Simulation summary

compound & space group & system & functional & remark & result \\
\hline
Ti4TaRu3Cu2 & Cm & neutral Ti-on-Ru antisite (next to 3 Ta and 5 Ti), 30-atom cell & HSE06 & - & electronic density of states near the Fermi level (within about 0.4 eV) 0.578 states/eV per atom \\
Hf3Pt2S3Se7 & P3m1 & neutral Pt vacancy (next to 6 S), 45-atom cell, from the pure elements & vdW-DF3-opt2 & doubtful: it includes the strain energy of another functional's geometry & formation energy 4.18 eV \\
Ca4AuSnN2 & Amm2 & (110)-oriented surface, d_slab = 7.1 Å & r2SCAN+D3(BJ) & - & electronic density of states near the Fermi level (within about 0.2 eV) 0.438 states/eV per atom \\
Nb3Mn8In & P3m1 & W(Nb) (next to 1 In, 12 Mn and 3 Nb), 1 out of 9 & PBEsol & - & a 4.739 angstrom; cell parameter along the c axis 7.846 angstrom; ⟨d⟩ from the doped site to its 16 NNs 2.800 angstrom; volume change per atom -0.530 % \\
TaSn2 & Fddd & (100) surface, 7.0 Å film & r2SCAN & - & electronic density of states near the Fermi level (within about 0.2 eV) 0.600 states/eV per atom \\
NbSn & Cmcm & (010)-oriented surface, d_slab = 10.2 Å & HSE06 & doubtful: it includes the strain energy of another functional's geometry & surface energy γ 1.24 J m-2 \\
PbB2O3F2 & P31m & sheet, 1 layer & HSE06 & - & calculated E_g (direct) 5.464 eV \\
LaRhAsF & P4/nmm & (101)-oriented surface, d_slab = 10.9 Å & r2SCAN & - & electronic density of states near the Fermi level (within about 0.2 eV) 0.303 states/eV per atom \\
MgIn2SnO6 & R3 & Mg(Sn) (q = 0), calculated in a cell of 40 atoms & PBEsol+SOC & - & net magnetic moment of the simulation cell (spin only) 1.998 Bohr magnetons; largest local magnetic moment (spin contribution) 0.222 Bohr magnetons; largest orbital moment magnitude on any atom 0.002 Bohr magnetons \\
1T-Ta2CS2 & P-3m1 & - & r2SCAN+D3(BJ) & - & electronic density of states near the Fermi level (within about 0.2 eV) 0.247 states/eV per atom \\
Ni3InAl2 & P4/mmm & - & PBEsol+DMFT & - & calculated VBM–CBM gap 0.00 eV \\
Hf2S2SeTe & Pm & - & r2SCAN+D3(BJ) & - & a 6.346 angstrom; unit-cell edge length b 3.739 angstrom; cell parameter along the c axis 6.442 angstrom; mass density 6.830 g cm⁻³; mean nearest-neighbor separation 2.609 angstrom; angle β between the conventional lattice vectors a and c 93.28 deg \\
AuIn2Sn2Sb & R-3m & (11-20)-oriented surface, d_slab = 10.7 Å & WC & doubtful: it includes the strain energy of another functional's geometry & surface energy γ 0.45 J m-2 \\
Tl2ZnF4 & I4/mmm & (001)-oriented surface, d_slab = 13.8 Å & PBEsol & - & ionisation energy 6.00 eV \\
Cu2ZnSiS3Se & Cm & - & PET-MAD-S 1.6 (machine-learned potential) & - & shear modulus (VRH average) 32.24 GPa; E_VRH 84.92 GPa; Poisson's ratio ν_H in the Hill approximation 0.317; longitudinal sound speed in the polycrystalline material 5.229 km s⁻¹; aggregate shear-wave velocity V_S 2.707 km s⁻¹; Debye temperature Θ_D from the average sound velocity 340.1 K \\
CuCo3Ni2S8 & R3m & V(Ni) (q = 0) (6-fold site), calculated in a cell of 28 atoms & HSEsol & - & electronic density of states near the Fermi level (within about 0.4 eV) 0.349 states/eV per atom \\
Sc3CoAl5 & Amm2 & Ir(Co), 1 out of 4 & AM05 & doubtful: it includes the strain energy of another functional's geometry & energy of substitution -1.09 eV \\
ordered Ba0.5Ca0.5GaSi & P6_3/mmc & Si(Ga) (q = 0), calculated in a cell of 36 atoms & HSE06 & - & electronic density of states near the Fermi level (within about 0.4 eV) 0.307 states/eV per atom \\
Hf6Zr2C3N5 & Cm & Zr(Hf) (q = 0) (site 1 of 6), calculated in a cell of 48 atoms & HSE06 & - & electronic density of states near the Fermi level (within about 0.4 eV) 0.208 states/eV per atom \\
La2Rh3Hg & R-3m & - & PBEsol & - & ΔE_f -0.57 eV/atom \\
BaZn6Si2 & P4/mmm & Cd(Zn) (12-fold site), 1 out of 24 & PBEsol & - & energy of substitution 0.04 eV \\
C54 TiSi2 & Fddd & Mg(Ti), 1 out of 12 & HISS & - & electronic density of states near the Fermi level (within about 0.4 eV) 0.280 states/eV per atom \\
Sr6SnGeO2 & Imm2 & - & vdW-DF-cx & doubtful: it includes the strain energy of another functional's geometry & ΔE_f -1.60 eV/atom \\
ε-Ti2N & P42/mnm & (001) surface, 7.5 Å film & BLYP & doubtful: it includes the strain energy of another functional's geometry & surface energy γ 2.38 J m-2 \\
V2Co2Au & P4/mbm & Vac(Au) (q = 0), 30-atom supercell, elemental reference states & MACE-MPA-0 (machine-learned potential) & - & formation energy 1.98 eV \\
2H-MoTe2 & P6_3/mmc & K(Mo), 1 out of 8 & LDA & doubtful: it includes the strain energy of another functional's geometry & energy of substitution 3.28 eV \\
Sn2HgBi2 & P-1 & (100) surface, 17.6 Å film & LDA & - & electronic density of states near the Fermi level (within about 0.2 eV) 0.489 states/eV per atom \\
Sr5BiAs2 & I4/mcm & V(As) (q = 0), calculated in a cell of 32 atoms & optB88-vdW & - & electronic density of states near the Fermi level (within about 0.4 eV) 0.346 states/eV per atom \\
H2MnAsO5 & C2/c & - & SCAN+rVV10 & not the ground state & largest local magnetic moment (spin contribution) 3.685 Bohr magnetons \\
La2Pt2Au & P4/mbm & (100)-oriented surface, d_slab = 11.5 Å & vdW-DF2 & - & vacuum work function 3.61 eV \\
PdZrMoSe6 & Cm & two-dimensional structure, 1-layer-thick film & r2SCAN & - & electronic density of states near the Fermi level (within about 0.2 eV) 0.290 states/eV per atom \\
Pb2Sn2SeTe3 & C2/m & (010) surface, 11.1 Å film & r2SCAN & - & surface energy γ 0.36 J m-2 \\